Calculated properties

## BH3 on the (111) face of rhodium precovered by N,N′-dimethylacetamidinate at 2.5 per nm², 1.57 nm² cell, Me-amd: N,N'-dimethylacetamidinate
rev-vdW-DF2 results
remark: this method missed its lab check on clean surfaces; the clean surface's cell may differ in width
ΔΔE_ads vs. clean surface (positive = weaker binding): 0.02 eV

## chd adsorbed on Ru(0001) precovered with 1.9 (Cp) per nm², 1.59 nm² cell, chd: 1,3-cyclohexadiene
r2SCAN+rVV10//rev-vdW-DF2 results
remark: the same calculation in rev-vdW-DF2 missed its lab check on clean surfaces; the clean surface's cell may differ in width
ΔΔE_ads vs. clean surface (positive = weaker binding): 0.47 eV

## H2O(ads) on (CH3)3CN-precovered Mo(321) with a (CH3)3CN areal density of 3.0 × 10^14 cm⁻², 1.67 nm² of surface per periodic cell
optB88-vdW//rev-vdW-DF2 results
remark: the same calculation in rev-vdW-DF2 missed its lab check on clean surfaces; the layer rearranges into a lower form than its reference; the search may have missed a lower arrangement of the layer; the clean surface's cell may differ in width
ΔΔE_ads vs. clean surface (positive = weaker binding): 0.06 eV